## TiZr$_{2}$S$_{3}$Se$_{3}$ (#146), under uniaxial strain of -1% in the [11$\bar{2}$0] direction
r²SCAN0 results
theoretical electronic band gap: 1.78 eV

## CrCu3Te4 (P-43m)
DFT-HSE06 results
N(E) within ~0.2 eV of E$_{F}$: 0.296 states/eV per atom
spin polarization near the Fermi level: 5.22 %
largest on-site spin moment: 3.064 μ_B